Calculated properties

DFT (PBEsol) gives the (110) surface of HfIrCoIn [F-43m] (9.0 Å film) a density of states within about 0.2 eV of the Fermi level of 0.582 states/eV per atom and a largest spin moment on one atom of 0.574 μB. DFT (PBEsol) gives a (001) film of In6GaBi2 (about 8 Å thick (on the ordered crystal's own axes), with Sn for the outermost In) (remark: doubtful) a density of states within about 0.2 eV of the Fermi level of 0.588 states/eV per atom. DFT-LDA gives CrB-type strontium monogermanide a density of states within about 0.2 eV of the Fermi level of 0.399 states/eV per atom and a mean Fermi velocity of 4.230 10⁵ m/s. DFT (PBEsol) predicts that tetragonal Mn₄FeNi₅ [P4/mmm, No. 123] has a density of states within about 0.2 eV of the Fermi level of 0.778 states/eV per atom, a spin polarisation near the Fermi level of -54.84 %, a shear modulus (Hill average) of 56.26 GPa, a Young's modulus (Hill average) of 152.7 GPa, an elastic constant C11 of 246.6 GPa and an elastic constant C12 of 106.8 GPa. hybrid DFT (HSE06) predicts that the (110) surface plane of tetragonal Ti₂MoAu [P4/mmm, No. 123] (6.8 Å thick layer) has a density of states within about 0.2 eV of the Fermi level of 0.507 states/eV per atom. hybrid DFT (HSE06) gives the (010) surface of TiAl [Pmma] (5.8 Å film) a density of states within about 0.2 eV of the Fermi level of 0.932 states/eV per atom. r²SCAN+D3(BJ) predicts that the (10-10) surface plane of hexagonal TiV₂ [P6₃/mmc, No. 194] (4.3 Å thick layer) has a density of states within about 0.2 eV of the Fermi level of 1.298 states/eV per atom. DFT-LDA gives the (101) surface plane of tetragonal ordered Mg₀.₈Zn₀.₂In [P4/mmm, No. 123] (12.6 Å thick layer) (remark: doubtful) a density of states within about 0.2 eV of the Fermi level of 0.394 states/eV per atom. DFT (r2SCAN) gives a (100) thin film of HfPd₂Cu (~8 Å thick ({110} of the parent tetragonal lattice)) a density of states within about 0.2 eV of the Fermi level of 0.837 states/eV per atom. DFT (PBEsol) predicts that the (010) surface plane of monoclinic Si₂CGe [C2/m, No. 12] (8.8 Å thick layer) has a density of states within about 0.2 eV of the Fermi level of 0.303 states/eV per atom. DFT (PBEsol) predicts that tetragonal Rh₂Pt₃ [I4/mmm, No. 139] has a density of states within about 0.2 eV of the Fermi level of 1.753 states/eV per atom, a shear modulus (Hill average) of 114.8 GPa, a Young's modulus (Hill average) of 304.4 GPa, an elastic constant C11 of 455.2 GPa, an elastic constant C12 of 187.9 GPa and an elastic constant C13 of 233.8 GPa. DFT (r2SCAN) predicts that the (110) surface plane of cubic MgIr₂In [Fm-3m, No. 225] (11.1 Å thick layer) (remark: doubtful) has a density of states within about 0.2 eV of the Fermi level of 0.415 states/eV per atom. hybrid DFT (HSE06) gives the (100) surface of NbSn2 [I4/mmm] (5.4 Å film) a density of states within about 0.2 eV of the Fermi level of 0.481 states/eV per atom. hybrid DFT (HSE06) gives tetragonal Zr₄AgZn [P4/mmm, No. 123] a density of states within about 0.2 eV of the Fermi level of 0.574 states/eV per atom. DFT (r2SCAN) gives the (11-20) surface plane of rhombohedral ordered Zr₀.₅Ti₀.₅C [R-3m, No. 166] (9.5 Å thick layer) a density of states within about 0.2 eV of the Fermi level of 0.253 states/eV per atom. r²SCAN+SOC gives the (0001) surface plane of rhombohedral Ta₃Mo₄ [R-3m, No. 166] (19.5 Å thick layer) a density of states within about 0.2 eV of the Fermi level of 0.679 states/eV per atom. DFT (PBEsol) gives the (001) surface plane of tetragonal Cu₄MnSe₄ [I-42m, No. 121] (22.2 Å thick layer) a density of states within about 0.2 eV of the Fermi level of 0.382 states/eV per atom, a spin polarisation near the Fermi level of 93.58 % and a largest spin moment on one atom of 3.213 μB. DFT (PBEsol) predicts that a (110) thin film of Ag₃CuAl₂ (ca. 9 Å thick, in the ordered crystal's own setting, outermost Ag sites occupied by Au) (remark: doubtful) has a density of states within about 0.2 eV of the Fermi level of 0.296 states/eV per atom. HISS predicts that the (101) surface plane of tetragonal La₄YSn₃ [I4/mcm, No. 140] (8.3 Å thick layer) has a density of states within about 0.2 eV of the Fermi level of 0.722 states/eV per atom. hybrid DFT (HSE06) predicts that the (10-10) surface plane of hexagonal BaSr₂Ag₆ [P6/mmm, No. 191] (21.4 Å thick layer) has a density of states within about 0.2 eV of the Fermi level of 0.326 states/eV per atom. DFT (PBEsol) gives the (100) surface of Ti2NbVO8 [Imm2] (9.8 Å film) a density of states within about 0.2 eV of the Fermi level of 0.304 states/eV per atom, a spin polarisation near the Fermi level of 71.07 % and a largest spin moment on one atom of 1.602 μB. hybrid DFT (HSE06) predicts that the (100) surface plane of tetragonal Sr₃BiS₄ [I4/mmm, No. 139] (15.0 Å thick layer) has a density of states within about 0.2 eV of the Fermi level of 0.085 states/eV per atom. hybrid DFT (HSE06) predicts that the (100) surface plane of tetragonal CaCoSi [P4/nmm, No. 129] (13.5 Å thick layer) has a density of states within about 0.2 eV of the Fermi level of 0.503 states/eV per atom. rev-vdW-DF2 gives the (010) surface plane of monoclinic Ti₂WCu₄Al [P2₁/m, No. 11] (8.3 Å thick layer) a density of states within about 0.2 eV of the Fermi level of 0.704 states/eV per atom. HSEsol predicts that cubic DyAl [Pm-3m, No. 221] has a density of states within about 0.2 eV of the Fermi level of 3.083 states/eV per atom, a spin polarisation near the Fermi level of -91.64 % and a largest spin moment on one atom of 5.020 μB. DFT (r2SCAN) predicts that Ag5Al [Cmmm] has a density of states within about 0.2 eV of the Fermi level of 0.283 states/eV per atom. DFT (PBEsol) gives the (010) surface plane of monoclinic Sr₅Si₄ [C2/m, No. 12] (9.6 Å thick layer) a density of states within about 0.2 eV of the Fermi level of 0.614 states/eV per atom. DFT (PBEsol) gives ZrFeRhGa [F-43m] a density of states within about 0.2 eV of the Fermi level of 0.159 states/eV per atom, a mean Fermi velocity of 2.894 10⁵ m/s, a shear modulus (Hill average) of 90.73 GPa, a Young's modulus (Hill average) of 236.2 GPa, an elastic constant C11 of 313.4 GPa and an elastic constant C12 of 141.3 GPa. WC predicts that the (010) surface plane of monoclinic HfTa₂MoC₄ [C2/m, No. 12] (4.7 Å thick layer) has a density of states within about 0.2 eV of the Fermi level of 0.610 states/eV per atom. DFT (r2SCAN) gives BaY2S3 [P-3m1] a density of states within about 0.2 eV of the Fermi level of 0.374 states/eV per atom. SG4 gives the (100) surface plane of monoclinic Au₆Ag₂Zn₃ [C2/m, No. 12] (4.6 Å thick layer) a density of states within about 0.2 eV of the Fermi level of 0.277 states/eV per atom. DFT (PBEsol) predicts that the (001) surface plane of monoclinic NbPt₂Pd₆ [C2/m, No. 12] (5.9 Å thick layer) has a density of states within about 0.2 eV of the Fermi level of 0.977 states/eV per atom.